According to DFT-HSE06, V_O with 2 added F near the a-HfO2/a-InGaZn4O7 interface (distance from interface 1 into the amorphous InGaZn4O7: 6.7 Å) (remark: one site in one model; a lower structure may be missing; a nearby site is lower; a lower state of another sort isn't counted; not checked against measurements) has a binding energy of 2 F relative to free atoms (positive = bound), with the Fermi level at the valence band maximum of amorphous InGaZn4O7 of 2.99 eV, a passivation energy gain relative to 2 free F atoms (positive = bound), for a midgap Fermi level in a-InGaZn4O7 of 5.47 eV and an E_bind(2 F) referenced to free atoms, positive for binding, at E_F = E_C of a-InGaZn4O7 of 7.94 eV.
According to HISS, a near-interface O vacancy with 2 incorporated F atoms in an amorphous Al2O3/bixbyite In2O3(001) stack (4.7 Å inside the bixbyite In2O3 layer, measured from interface 1) (remark: one site in one model; not checked against measurements) has a passivation energy gain relative to 2 free F atoms (positive = bound), for charge 0 both with and without the added atoms of 9.85 eV, a binding energy (positive if bound) relative to 2 free F atoms (Fermi level at the VBM of bixbyite In2O3) of 3.16 eV, a binding energy (positive if bound) relative to 2 free F atoms (Fermi level at mid-gap of bixbyite In2O3) of 6.71 eV and a binding energy (positive if bound) relative to 2 free F atoms (Fermi level at the CBM of bixbyite In2O3) of 9.85 eV.
At the r2SCAN+rVV10 level, a Se vacancy with added 2 F near the interface of amorphous HfO2 on monolayer WSe2 (distance to interface 1 = 1.6 Å, in 1L-WSe2) (remark: one site in one model; not checked against measurements) shows a passivation energy gain relative to 2 free F atoms (positive = bound), for charge 0 both with and without the added atoms of 9.97 eV, a passivation energy gain relative to 2 free F atoms (positive = bound), for charge -1 both with and without the added atoms of 10.04 eV, a passivation energy gain relative to 2 free F atoms (positive = bound), for charge -2 both with and without the added atoms of 10.11 eV, a binding energy (positive if bound) relative to 2 free F atoms (Fermi level at the VBM of monolayer WSe2) of 9.97 eV, a binding energy (positive if bound) relative to 2 free F atoms (Fermi level at mid-gap of monolayer WSe2) of 9.97 eV and a binding energy (positive if bound) relative to 2 free F atoms (Fermi level at the CBM of monolayer WSe2) of 10.06 eV.